Simulation summary

[PET-OMat-S (machine-learned potential)] AgGaS2 (silver gallium disulfide) [Pmn21]: E_form = -0.42 eV/atom; vs experiment: AgGaS2 (I-42d): formation enthalpy = -0.7846 eV/atom (298 K, EMF)